compound; space group; system; theory; remark; net μ_spin per cell [μ_B]; max. atomic spin moment ms [μ_B]
Nb₂O₅; No. 12; Pt at the Nb position, site fraction 1/8; r²SCAN; doubtful: it relaxed to a cell whose proportions differ from the given one's by over 8%; 1; 0.395